DFT results

formula & symmetry & case & functional & remark & result \\
\hline
amorphous SiO2 with 4.1 OH per nm² & - & reaction WF6 → WF5* + F* at a full inhibitor layer of acetic acid (bound by AcOH + OH* → C2H3O2* + H2O; 3.4 per nm²), 1.45 nm² cell & r2SCAN+rVV10 & not checked against measurements; one patch of a glass that a learned potential made; other bonds change too; the slab has a lower form & ΔE_r for forming the adsorbed products from the non-interacting reactants -0.21 eV \\
2H-tungsten disulfide & P6_3/mmc & H interstitial defect, 2H polytype, at the measured lattice, charge 0, Cs symmetry, atom: the defect's H, with 1 S as neighbours & r²SCAN & - & highest single-atom vibrational wavenumber with all other atoms frozen 1805 1/cm; middle principal Einstein frequency of the atom with the rest of the lattice held fixed 647 1/cm; ν̃_E (softest axis, all other atoms fixed) 565 1/cm \\
bare Ru(0001) & - & reaction [C6H6N]* + Ru(C6H6)(chd) → [C6H6N]Ru(C6H6)* + chd (Ru(C6H6)(chd) = (benzene)(1,3-cyclohexadiene)ruthenium) at a full inhibitor layer of aniline (bound by aniline → C6H6N* + ½ H2; 1.9 per nm²), 1.57 nm² cell & rev-vdW-DF2//r2SCAN+rVV10 & not checked against measurements; from a constrained structure, not a true saddle; the true top may be higher & apparent barrier (transition state vs. separated reactants) 0.71 eV; activation barrier from the adsorbed state 1.58 eV \\
cleavage of hydrogen from surface-bound CH2CHCCH, with CH2CHCC and H both staying adsorbed, on Al3Ta(110) terminated by aluminum & - & - & harmonic transition-state theory on optB88-vdW//rev-vdW-DF2 & the same calculation in rev-vdW-DF2 missed its lab check on barriers & log10 of the rate constant of the forward reaction in s⁻¹ at 200 °C 1.6; log10 of the rate constant of the forward reaction in s⁻¹ at 300 °C 3.7; log10 of the rate constant of the forward reaction in s⁻¹ at 400 °C 5.2; log10 of the reverse reaction rate per site in s⁻¹ at unit coverages and 300 °C 5.1; log10 of the reactive sticking coefficient at 300 °C 0.0 \\
amorphous Hf2Si2O5N2 network & - & reaction Hf-N + NH3 → Hf-NH2 + H-N of one molecule with one Hf-N bond, one typical bond, r = 2.38 Å, θ(Hf–N–X) = 94°/96°/141°, nearest neighbors of attacked Hf: 4 O and 2 N, of leaving N: 2 Si and 2 Hf & r2SCAN+rVV10 & a learned potential made the glass; other bonds change too; the highest of 2 saddles & transition-state ΔZPE with respect to the free molecule and the bare glass 0.09 eV \\
amorphous oxide with a metal composition of In:Ga:Zn = 3:1:1 & - & Ga atom (bonded to 4 O; 3.22 Å from the defect) at an O vacancy holding one H (charge +1; as H on metal; the missing O was bonded to 2 In and 1 Zn; nearest metals In at 1.9 Å, In at 2.2 Å, Zn at 3.0 Å, Ga at 3.2 Å and In at 3.7 Å) & r²SCAN & not checked against measurements; a learned potential made the glass; includes a lasting rearrangement of the glass; without the cell's charged background, about 0.2 eV higher per unit of positive charge; with the core hole its sign may differ & initial-state Ga 1s core-level shift (CLS) from the mean Ga binding energy in the defect-free film 0.06 eV; ΔE_B(Ga 1s, initial state) with respect to the same site in the defect-free cell 0.10 eV \\
aqueous [MoO2(HPO4)(OH)(H2O)2]⁻ ion & - & octahedral, singlet, ligand bound by 1 phosphoryl O, protonated at phosphoryl O; ligand, in any protonation state: phosphate & B3LYP-D4/C-PCM with 12 explicit outer waters & - & average distance from molybdenum to the bound phosphoryl oxygen 1.962 angstrom; ⟨r(Mo–O_oxo)⟩ 1.714 angstrom; mean bond length ⟨Mo–OH⟩ 1.890 angstrom; ⟨r(Mo–OH2)⟩ 2.357 angstrom; number of hydrogen bonds accepted from the solute by outer-shell water molecules 4; number of H-bonds accepted by the solute from the outer waters 9 \\
gas-phase silylation SiH(N(CH3)2)3 + SiH4 → CH3N(CH3)Si(N(CH3)2)(SiH3)N(CH3)CH3 + H2 & - & - & ωB97X-D3(BJ) & - & length of the reacting Si–H bond in the first reactant 1.49 angstrom; Mayer bond index for the Si-H bond that reacts in the first reactant 0.97; q_Hirshfeld(Si) in the first reactant 0.41 e; reacting H-Si bond distance in reactant 2 1.48 angstrom; BO_Mayer(H–Si) of the reacting bond in reactant 2 0.96 \\